Calculated properties

crystal & case & method & remark & reaction energy per molecule relative to the uncoated surface and gas-phase molecules (negative = favorable) [eV] & work function of the bare surface [eV] \\
\hline
bare (111)-oriented copper surface & ordered monolayer of the carboxylic acid C13H26O2 (R-COOH → RCOO* + ½ H2, R = dodecyl), coverage 4.55 molecules nm⁻², 1 per surface cell & BEEF-vdW on rev-vdW-DF2 geometries & not checked against measurements & -1.22 & 4.98 \\